{"compound": "BaCuF5", "space_group": "Imma", "method": "DFT-r2SCAN", "mean electron effective mass [electron masses]": 5.10}
{"compound": "Sr2FeN2", "space_group": "P-1", "method": "DFT-r2SCAN", "mean electron effective mass [electron masses]": 3.00}
{"compound": "C8H8BrNO4S", "space_group": "P-1", "method": "r2SCAN+rVV10", "mean electron effective mass [electron masses]": 5.00}
{"compound": "Ga4Te3", "space_group": "Pnnm", "method": "r2SCAN+rVV10", "mean electron effective mass [electron masses]": 0.26}
{"compound": "Rb2Y2SnO6", "space_group": "C2/m", "method": "DFT-r2SCAN", "mean electron effective mass [electron masses]": 0.48}
{"compound": "Gd2(C3H2O6)3·6H2O", "space_group": "R32", "method": "r2SCAN+rVV10", "mean electron effective mass [electron masses]": 17.00}
{"compound": "KCuAuBr6", "space_group": "P1", "method": "r2SCAN+rVV10", "mean electron effective mass [electron masses]": 5.30}
{"compound": "C15H12N4OS", "space_group": "P-1", "method": "r2SCAN+rVV10", "mean electron effective mass [electron masses]": 4.20}
{"compound": "Pb2Sb2Te5", "space_group": "P-3m1", "method": "r2SCAN+rVV10", "mean electron effective mass [electron masses]": 0.28}
{"compound": "BaAlSi4O3N5", "space_group": "Cmc21", "method": "DFT-r2SCAN", "mean electron effective mass [electron masses]": 0.66}
{"compound": "Cs2RbBr3", "space_group": "P-3m1", "method": "r2SCAN+rVV10", "mean electron effective mass [electron masses]": 0.39}
{"compound": "Mg30FeSnO32", "space_group": "P4/mmm", "method": "r2SCAN+U", "mean electron effective mass [electron masses]": 3.10}
{"compound": "Rb4Ac3PuO8", "space_group": "R-3m", "method": "DFT-r2SCAN", "mean electron effective mass [electron masses]": 0.48}
{"compound": "C14H11O4Rb", "space_group": "C2/c", "method": "r2SCAN+rVV10", "mean electron effective mass [electron masses]": 3.40}
{"compound": "Sr8N4S", "space_group": "F-43m", "method": "r2SCAN+rVV10", "mean electron effective mass [electron masses]": 1.60}
{"compound": "Sr4Fe4O11", "space_group": "Cmmm", "method": "r2SCAN+U", "mean electron effective mass [electron masses]": 1.30}